DFT results

With r2SCAN+rVV10, we obtain for hexagonal Li2CuAs(0001) surface [P6_3/mmc, No. 194] a workfunction of 1.80 eV.

With DFT-LDA, we obtain for orthorhombic Ni2Ge a formation energy per atom of -0.38 eV per atom. In experiments on it, the formation enthalpy is -110.1 kJ/mol, or -0.3804 eV/atom.

Calculations on cubic HfZr3BN3 [Pm-3m, No. 221] with r2SCAN+rVV10 yield a V/N of 12.4 Å³ per atom.

Calculations on orthorhombic Dy2FeN3 [Immm, No. 71] with HSE06 hybrid DFT (remark: 4f levels left out) yield a theoretical energy band gap of 1.39 eV.

With r2SCAN+U, we obtain for a neutral vacancy on the oxygen sublattice in orthorhombic MnFeSiO5 [Pnnm, No. 58] (O-rich conditions) an E_f of 3.32 eV.

Calculations on Zn3BeS4 [I-42m] with HSE06 hybrid DFT yield a V/N of 18.4 Å³ per atom.

With r2SCAN, against HSE06's band edges, we obtain for substitutional aluminum on the silicon site in rankinite (Ca3Si2O7) a defect luminescence band maximum of 2.95 eV and a classical capture barrier height in the configuration coordinate diagram of 1.68 eV.

Calculations on monoclinic Na4CoO3 [Cc, No. 9] with r2SCAN+rVV10 yield a site magnetic moment (max.) of 2.30 Bohr magnetons, a saturation magnetic polarisation Js of 0.00 T and an energetic preference for ferromagnetism over the lowest-lying alternative ordering of -6 meV per magnetic atom.